DFT results

tetragonal ReVBr6 in No. 84 | a test of r2SCAN+U+rVV10's magnetic order (no splitting calculated) | mean altermagnetic splitting in HSE06: 0.000 eV
orthorhombic MnCu3O4 in No. 51 | a study of an altermagnet's splitting in HSE06 (with r2SCAN's k-mesh correction) (remark: from a coarse k-mesh) | mean altermagnetic splitting in HSE06: 0.015 eV
tetragonal WMnCl7 in No. 131 | a study of an altermagnet's splitting in HSE06 (with r2SCAN+rVV10's k-mesh correction) (remark: from a coarse k-mesh) | mean altermagnetic splitting in HSE06: 0.117 eV
picotpaulite (Fe2TlS3) | a test of r2SCAN's magnetic order (no splitting calculated) | mean altermagnetic splitting in HSE06: 0.000 eV